Simulation summary

Calculations on the reaction SiH(NMe2)3 → Si(NMe2)3* + H* (SiH(NMe2)3 = tris(dimethylamino)silane) at a full inhibitor layer of aniline (bound by aniline → C6H6N* + ½ H2; 2.0 per nm²), less one molecule per cell, on bare W(110) (1.48 nm² cell, gas at 10 Pa) with transition-state theory on r²SCAN+rVV10 (remark: not checked against measurements; from a constrained structure, not a true saddle; with estimated vibrations) yield a log10 of the backward rate constant (s⁻¹) at 250 °C of 10.0 and a log10 of the reaction probability per surface collision at 250 °C of 0.0.